LaCu2PuO2Se2 (space group P4mm)
functional: DFT-r2SCAN
theoretical minimum direct energy gap: 0.36 eV

CePaN2Se (space group Cm)
functional: DFT-r2SCAN
magnitude of the spin contribution to the cerium magnetic moment in the presence of SOC: 0.86 Bohr magnetons
total spin moment M_spin with spin–orbit coupling (SOC): 0.98 μB per formula unit

Mg3Pd12Pt intermetallic (space group P4/mmm)
functional: DFT-r2SCAN
principal component of the electric field gradient at the platinum site: -6.58 ×10²¹ V/m²
quadrupole asymmetry parameter for platinum: 0.00

CsAuUS3 (space group Cmcm), 197Au Mössbauer spectrum
functional: r²SCAN+rVV10
gold quadrupole splitting Δ: -1.91 mm/s
principal component of the electric field gradient at the gold site: -17.9 ×10²¹ V/m²
quadrupole asymmetry parameter for gold: 0.13